Computed values

With r²SCAN+rVV10, we obtain for the ligand transfer F* + GeCl4 → Cl* + GeFCl3, which hands Cl to a top Si atom (originally bonded to 3 O and 1 F) on amorphous SiO2 (4.1 F nm⁻²) (surface area of 1.45 nm² per cell) (remark: this method missed its lab check on barriers; one patch of a glass that a learned potential made; the surface is metastable, as it has a lower form) an activation energy from the adsorbed state of 2.04 eV, a transition state energy with respect to the separated reactants of 1.49 eV, an ETS − E_products(ads) of 1.01 eV and an overall energy barrier, desorption included (largest energy rise from any state to any later state) of 2.04 eV. Calculations on the etch step (*Ge)3GeBr + HF(g) → (*Ge)3GeF + HBr(g) (HF replacing Br) on Ge(111) with one Br on each top Ge atom (surface area of 1.25 nm² per cell) with rev-vdW-DF2//r²SCAN+rVV10 (remark: r2SCAN+rVV10 missed its lab check on barriers; a higher saddle may lie on the way) yield an activation energy from the adsorbed state of 1.34 eV, a transition state energy with respect to the separated reactants of 1.17 eV and an ETS − E_products(ads) of 0.95 eV. With RPBE//r²SCAN+rVV10, we obtain for the etch step (*Si)2(*SiI)SiI + HCl(g) → (*Si)2SiICl + *SiHI (HCl breaking the Si-Si dimer bond) on (100) silicon with a 2×1 dimer reconstruction and every dimer atom singly I-terminated (simulation cell of 1.18 nm²) (remark: r2SCAN+rVV10 missed its lab check on barriers; includes the strain of a crowded layer) an activation energy from the adsorbed state of 3.20 eV, a TS energy relative to isolated reactants of 3.19 eV and an activation energy of the reverse reaction of 1.18 eV.